hybrid DFT (HSE06) predicts that HfO2 (Pmn2_1) ([100]–[010] shear strain: +3.38%) has a theoretical bandgap energy of 5.46 eV. Measurements on unstrained HfO2 (phase not stated) find a band gap of 5.8 eV (approximate).

hybrid DFT (HSE06) predicts that Ca2Cu2PAs (P-6m2) (ε_[1-100] = +0.8%, uniaxial) has a V/N of 19.4 Å^3/atom.

hybrid DFT (HSE06) predicts that A-type La2O3 has a theoretical bandgap energy of 5.24 eV. Experiment gives it a band gap of 6.0 eV.

DFT-PBEsol predicts that RhPt5 (C2/m) has a V/N of 14.8 Å^3/atom.